{"formula": "Mn2SiO4", "sg": "I-42d", "xc": "a study of an altermagnet's splitting in HSE06 (with r2SCAN+U's k-mesh correction)", "remark": "from a coarse k-mesh", "average altermagnetic spin splitting (HSE06) [eV]": 0.029}